First-principles data

According to DFT-LDA, BaSrCuAs2 (Cmc2_1) has a V/N of 26 A^3/atom.
According to r2SCAN meta-GGA, zinc-blende AlP (ε_biax = +1% in the (110) plane) has a calculated density of 2.316 g/cm3, an avg. NN distance rNN of 2.375 Å, a shortest Al nearest-neighbour distance of 2.375 Å, a longest Al–neighbour distance in the first coordination sphere of 2.386 Å and a (110) out-of-plane strain of -0.575 %. As measured, unstrained AlP (cubic, F-43m) has a density of 2.4 g/cm³ (300 K).
At the LAK level, AgCu (Pm-3m) shows a V/N of 16 A^3/atom.
At the DFT (PBEsol) level, Ru3Zr2Si (P-3m1) shows a polycrystalline transverse sound velocity of 3.228 km s⁻¹ and an elastic-constant Debye temperature TD of 432.3 K.
According to GW (G₀W₀@r2SCAN), BeCdO2 (I-42d) has a theoretical band gap of 3.1 eV.
At the OFR2 level, MnAgF6 (R-3) shows a theoretical band gap of 0.0 eV.
According to optB88-vdW, Hf4Al (I4/m) has a V/N of 21 A^3/atom.
According to HSE06 hybrid DFT, TiV2SiC4 (P3m1) has a ΔHf of -0.1 eV/atom.
At the HSE06 hybrid DFT level, ordered Mg0.2Cd0.4Zn0.4O (R3m) shows a V/N of 14 A^3/atom.
At the DFT-LDA level, ScNaTe2 (P-3m1) shows a V/N of 27 A^3/atom.
At the HISS level, ordered MgTe0.25Se0.75 (Pm-3m) (ε_biax = +2% in the (111) plane) shows a V/N of 22 A^3/atom.
At the HSE12 level, CaZn2AlGa (F222) shows a DOS near EF (about ±0.4 eV) of 0.273 states/eV per atom and an enthalpy of mixing ΔH_mix from the I4/mmm end members CaZn2Al2 and CaZn2Ga2 of -2.500 meV atom⁻¹.
At the optB88-vdW level, face-centered cubic Pd (+0.8% axial strain in the [111] direction) shows a DOS near EF (about ±0.2 eV) of 2.312 states/eV per atom, an average vF of 2.779 10⁵ m/s, a Drude ħω_p (rms average over x, y and z) of 7.085 eV, an unscreened plasma energy in the basal plane of 7.143 eV, a c-axis Drude plasma frequency of 6.968 eV and a directionally averaged resistivity–mean free path product of 4.392 10⁻¹⁶ Ω m². Measurements on unstrained Pd (Fm-3m) find a plasma energy of 5.67 eV (from infrared Drude fit, optical) and a plasma energy of 5.5 eV.
According to HSE06 hybrid DFT, BSi2As (I-42d) (on the lattice of BSi2P) has a theoretical band gap of 0.5 eV.
At the HSE06 hybrid DFT level, Zr2N (P-3m1) shows a ΔHf of -1.3 eV/atom.
According to DFT (PBEsol), stannite-type MgCu2SnS4 has a ΔHf of -0.6 eV/atom.
According to HSE06 hybrid DFT, Ga3AlPBi3 (Pmm2) (remark: without LO-TO splitting) has an ω_max(Γ) of 351 cm-1.
According to PET-OMat-S (machine-learned potential), wurtzite GaN has an average lattice thermal conductivity at 300 K of 185.5 W/(m K), a κph(300 K) perpendicular to the c axis of 189.1 W/(m K), a c-axis lattice thermal conductivity at 300 K of 178.3 W/(m K) and an isotopically pure lattice thermal conductivity κ_pure at 300 K, averaged over x, y and z of 246.2 W/(m K). In experiments on GaN (P63mc), the thermal conductivity is 2.3 W/(cm K) (wurtzite, 298 K), the thermal conductivity is 2 W/(cm K) (single crystal, 1e+18 carriers per cm³, in the basal plane, 298 K, n-type, laser flash) and the thermal conductivity is 2 W/(cm K) (single crystal, 1e+18 carriers per cm³, along c, 298 K, n-type, laser flash).
At the PET-MAD-S 1.6 (machine-learned potential) level, InCu4Sn (F-43m) shows a bulk modulus B of 96 GPa.
According to HSE06 hybrid DFT, In2Ga4AsP3BiSb (C2) (remark: doubtful) has a theoretical band gap of 0.3 eV.
At the TASK level, LiHg2AlSe4 (I-4) (ε_biax = +3% in the (110) plane) shows a theoretical band gap of 1.8 eV.
According to vdW-DF3-opt1, TaMo4 (I4/mmm) has a DOS near EF (about ±0.4 eV) of 0.521 states/eV per atom.
According to DFT (PBEsol), SrHfO3 (Cmcm) (+3% equibiaxial strain in (010), other strain components zero) (remark: without LO-TO splitting) has an ω_max(Γ) of 760 cm-1.
At the DFT-LDA level, CaMg2PAs (P3m1) shows a reciprocal of the direction-averaged inverse hole effective mass of 0.289 mₑ, an arithmetic mean of the Voigt and Reuss shear moduli of 43.38 GPa, a Hill-averaged Young's modulus of 105.1 GPa, a C11 of 122.0 GPa and a C12 of 40.83 GPa.